Simulation summary

* orthorhombic La-Ag-Au compound La$_3$AgAu (Cmcm): MACE-MPA-0 (machine-learned potential) transverse speed of sound in a polycrystal 1.422 km/s, elastic Debye temperature 153.9 K
* monoclinic Ti-Pt-Cu-Ag compound Ti$_2$Pt$_6$CuAg$_3$ (Cm): EAM (force field) (remark: doubtful: it relaxed to a cell whose proportions differ from the given one's by over 8%) transverse speed of sound in a polycrystal 1.895 km/s, elastic Debye temperature 257.1 K
* triclinic AsBe$_2$GeP$_3$Si (P1): r²SCAN transverse speed of sound in a polycrystal 4.557 km/s, elastic Debye temperature 575.4 K
* orthorhombic Cd$_3$MgSe$_2$Te$_2$ (Cmm2): PBEsol+D3(BJ) transverse speed of sound in a polycrystal 1.606 km/s, elastic Debye temperature 173.2 K